Computed values

Sr$_{2}$SiO$_{3}$Cl$_{2}$ (I4/m) by diffusion Monte Carlo on cohesion (with LDA's fixed nodes) => DMC cohesive energy 5.49 eV atom⁻¹
Ni2In-type rubidium sulfide by diffusion Monte Carlo on cohesion (with LDA's fixed nodes) => DMC cohesive energy 2.68 eV atom⁻¹ [experiment: Rb2S (Fm-3m): cohesive energy = 2.75 eV per atom (heats of formation)]